When As1 Br1 Na4 in I4/mmm, #139 (-3% (001) biaxial strain) is calculated with PET-OMAD-S (machine-learned potential), the E(ε) − E(0) is 7.295 meV per atom and the average in-plane stress (tensile positive) is -1.460 GPa.
When Ga1 P4 Y3 in Pm-3m, #221 (at the lattice parameters of Y3InP4) is calculated with DFT (r2SCAN), the average nearest-neighbor distance is 2.833 Å and the mean Ga-site bond distance (CN = 6) is 2.833 Å.
We ran DFT-PBE on Ag1 Zr2 in Cmcm, #63 and found that its mass density is 7.687 g/cm3, its average nearest-neighbor distance is 3.030 Å, its cell parameter a is 4.267 Å, its cell length b is 13.62 Å and its unit cell dimension c is 4.318 Å.
When Br1 I1 Rb2 in P4/mmm, #123 (at the lattice parameters of Cs2BrI) is calculated with GW (G₀W₀@PBE), the calculated minimum direct energy gap is 5.164 eV.
When Cs1 Mn2 P2 in I4/mmm, #139 (+1.6% (001) biaxial strain) is calculated with PW91, the magnetization M is 0.7 μ_B/atom.
We ran DFT (r2SCAN) on In4 S1 Sb2 Te8 in C2/m, #12 (at the lattice parameters of Bi4Sb2STe8) (remark: doubtful) and found that its density of states N(E) averaged over approximately EF ± 0.4 eV is 0.105 states/eV per atom.
We ran revTPSS on As1 C1 Mn3 in Pm-3m, #221 (remark: not the ground state) and found that its density of states N(E) averaged over approximately EF ± 0.2 eV is 0.812 states/eV per atom, its spin polarization near the Fermi level is 26.58 % and its largest atomic spin magnetic moment is 0.997 μB.
We ran DFT-PBEsol on BaSrPt2O6 in P-6m2 and found that its formation energy from the elements is -1.6 eV per atom.
We ran rigid-ion Morse (force field) on MgLi2SiO4 in P-3m1 (remark: without LO-TO splitting) and found that its ω_max(Γ) is 1453 1/cm.
When C2 N3 Zr5 in C2/m, #12 is calculated with DFT-PBE, the cell parameter a is 10.88 Å, the cell length b is 3.283 Å, the unit cell dimension c is 8.044 Å, the mass density is 6.924 g/cm3, the average nearest-neighbor distance is 2.300 Å and the interaxial angle β in the conventional cell is 119.3 deg.
We ran DFT-PBEsol on Na1 Sb1 Te2 in R-3m, #166 (+2.4% strain applied along the [0001] axis) (remark: without LO-TO splitting) and found that its ω_max(Γ) is 165 1/cm.
We ran DFT-PBEsol on Bi6 Ga1 In5 in P-4m2, #115 (+0.75% (100) biaxial strain) and found that its unit cell dimension c is 14.57 Å, its mass density is 9.145 g/cm3, its average nearest-neighbor distance is 3.075 Å, its shortest center-to-vertex distance in the Ga coordination polyhedron is 3.027 Å, its first-shell Ga bond distance (max.) is 3.047 Å and its strain perpendicular to the (100) plane is -0.697 %.
When Al2 Bi3 In1 in P3m1, #156 is calculated with DFT-PBEsol, the bulk elastic modulus is 40 GPa.
When Ni8 Pt1 Ru3 in C2/m, #12 is calculated with MACE-MPA-0 (machine-learned potential), the Voigt–Reuss–Hill shear modulus is 95.61 GPa and the E_Hill is 252.1 GPa.
We ran DFT-PBE on Ba2 O6 Ti1 Zr1 in P4mm, #99 and found that its mass density is 5.924 g/cm3, its average nearest-neighbor distance is 2.156 Å, its cell parameter a is 5.802 Å, its unit cell dimension c is 4.244 Å and its shortest Ti–X distance (X any atom) is 1.800 Å.
We ran DFT-PBEsol on monoclinic Nb6C5 ((001) biaxial strain, ε∥ = +2.4%, ε⊥ = 0) and found that its average nearest-neighbor distance is 2.143 Å, its shortest center-to-vertex distance in the C coordination polyhedron is 2.103 Å and its first-shell C bond distance (max.) is 2.299 Å.